First-principles data

r2SCAN+rVV10 gives Fr3MoS4 [Pmmn] a saturation magnetic polarisation J_s of 0.041 T and a degree of spin polarisation at the Fermi energy of 100 %.
r2SCAN shifted to the HSE06 gap with spin–orbit coupling predicts that Ba2BiAlTe5 [Cmc21] has a calculated excess of the optical onset over the energy gap of 0.16 eV, a photon energy hν at the 10 per micron onset of direct absorption of 1.81 eV, a direct absorption coefficient at 589 nm of 19 per μm and an ideal solar cell efficiency η (thickness L = 0.5 μm, direct absorption) of 27.6 %.